Computed values

r²SCAN gives Fe5Ga3Ge2 (Cmcm) a mean energy for a set of vacant lattice sites of 0.79 eV.
r²SCAN predicts that Zr2Cu (I4/mcm) has a mean energy for a set of vacant lattice sites of 1.49 eV.